crystal & space group & case & method & remark & result \\
\hline
wurtzite aluminium nitride & - & germanium on the aluminum site next to sulfur on the nitrogen site, charge +1, spin 1/2, about Cs symmetry, nucleus: Al with 4 N at 1.87 to 1.90 Å, 3.21 Å from the atom with the most spin, mean of 2 alike & DFT-HSE06 & this charge is never the stable one; the isotropic part lacks core polarization & smallest-magnitude principal value of the ²⁷Al hyperfine tensor 11.3 MHz; intermediate-magnitude principal value of the ²⁷Al hyperfine tensor 11.8 MHz; largest-magnitude principal value of the ²⁷Al hyperfine tensor 15.6 MHz \\
hexagonal titanium & P63/mmc & Ge replacing Ti at the peak of the γ-surface path for a 1/3[-12-10] displacement on (10-10) & DFT-r2SCAN & this method probably overstates the magnetism & d_NN(Ge), site closest to fault plane 2.739 Å; distance between Ge and its closest neighboring atom, far from the fault 2.812 Å \\
missing sulfur atom with 2 added hydrogen atoms near the monolayer-MoS2/amorphous-SiO2 interface & - & interface 1, 1.5 Å deep in the monolayer MoS2 & HSE06+D3(BJ) & one site in one model & net spin magnetic moment in charge state -2 0.00 Bohr magnetons \\
clean Cu(111) surface & - & surface Cu atom (bonded to 9 Cu, and to N of the adsorbate; 0.1 Å above the adsorbate-free surface's top heavy atom; one of 2 alike) beside intact adsorbed tBuNHNH2, 1.14 nm⁻² coverage & PBEsol ΔSCF on r2SCAN+rVV10 geometries & its lab check passed, but had no case like this & Cu 2p3/2 binding energy (referenced to the Fermi level, calibrated to one measured line) 932.52 eV; XPS chemical shift of Cu 2p3/2 from the substrate component -0.29 eV \\
cubic dysprosium sesquioxide & - & nickel on the dysprosium site, 8a site, CN = 6 (O), d_avg = 2.28 Å & r2SCAN with HSE06 band edges & less sure for a partly filled d or f shell; the host's gap may be too narrow; this method missed its lab check & ε(1−/2−) − E_v 4.72 eV; E_c − ε(1−/2−) 0.73 eV; ε(2−/3−) − E_v 5.10 eV; E_c − ε(2−/3−) 0.35 eV \\
otherwise H-passivated 3C-SiC(001)-2×1 & - & reaction NH3(g) → NH2* + H* (dissociative adsorption) at the two atoms of one dimer (bare Si and bare Si), surface supercell of 1.52 nm² & r2SCAN+rVV10 & this method missed its lab check on barriers & E_a from the adsorbed state 0.80 eV; ΔE_TS with reactants at infinite separation as reference -0.98 eV; energy barrier of the reverse step 2.52 eV \\
reactant-complex minimum on the gas-phase potential energy surface for the protolysis RhCl3 + (CH3)2NNH2 → Rh(CH3N(CH3)NH)Cl2 + HCl & - & spin singlet & ωB97X-D3(BJ) & a ground state's spin is unsure & relative entropy at 298 K and 1 bar (vs. separated reactants) -194.8 J/(mol K) \\
amorphous phase of In-Ga-Zn-O with 5:1:6 cation stoichiometry & - & O atom (bonded to 2 In and 2 Zn; 2.97 Å from the defect) at an O vacancy holding one H (charge -1; as H on metal; the missing O was bonded to 4 Zn; nearest metals Zn at 1.8 Å, Zn at 1.9 Å, Zn at 2.1 Å, Zn at 2.1 Å and Ga at 3.5 Å) & DFT-r2SCAN & such values missed their lab check; a learned potential made the glass; it may ionize in a larger cell; metals trap two of the electrons, and in HSE06 such forms are almost never as stable as charge +1 & ¹⁷O quadrupolar coupling constant C_Q -1.61 MHz; quadrupolar asymmetry 0.64 \\
(Sc, V)-codoped t-ZrO2 (P42/nmc) with dopants on 6.25% and 6.25% of cation sites, respectively & - & unstressed, disorder represented by a single Zr28Sc2V2O64 quasirandom cell & r2SCAN+rVV10 & this method missed its lab check & relative energy (polar Pca2_1 phase = 0) -19.8 meV per formula unit \\
orthorhombic diantimony trisulfide & - & copper interstitial & r2SCAN+rVV10 with HSE06 band edges & a lower state may be missing; a charge may not be stable & highest stable charge state 3 e \\
the gas-phase silylation WOF4 + SiH2Cl2 → WO(SiHCl2)F3 + HF & - & - & ωB97X-D3(BJ) (ωB97X-V for some structures) & - & entropy of activation at 298 K with respect to the free reactants (singlet channel, 1 bar standard state) -152.9 J/(mol K); ΔE_ZPE (singlet TS minus separated reactants) -4.7 kJ mol⁻¹ \\
ligand-exchange pathway from AlHF2 + SiH4 to AlH2F + SiH3F in the gas phase & - & - & ωB97X-D3(BJ) & - & entropy of activation at 298 K with respect to the free reactants (singlet channel, 1 bar standard state) -138.4 J/(mol K); ΔE_ZPE (singlet TS minus separated reactants) 8.8 kJ mol⁻¹ \\